First-principles data

Compound	Case	Functional	Remark	C-13 isotropic hyperfine constant (A_iso) on the maximum-spin atom, charge state -3 [MHz]
Si vacancy near the interface of SiO2 on 4H-SiC(11-20)	4H-SiC side of interface 2, depth 3.8 Å, site with 4 C neighbors	DFT-HSE06	one site in one model; this method missed its lab check	134.8